Crystal	Case	Theory	Remark	¹¹⁵In NQCC (C_Q) [MHz]
amorphous InGaZnO₄ with a low mass density of 5.24 g cm⁻³	In atom (bonded to 5 O; to 6 O without the defect; 2.07 Å from the defect) at an O vacancy (charge 0; the missing O was bonded to 2 In and 2 Zn; nearest metals In at 1.7 Å, Zn at 1.9 Å, In at 2.1 Å, Zn at 2.1 Å and Ga at 3.4 Å)	LAK on r²SCAN geometries	such values missed their lab check, which had only other elements; a learned potential made the glass	-196